crystal & space group & case & theory & remark & density of states within about 0.2 eV of the Fermi level [states/eV per atom] \\
\hline
BaHgPb & C2/m & +4.5% biaxial strain in the (001) plane & PBE & doubtful & 0.298 \\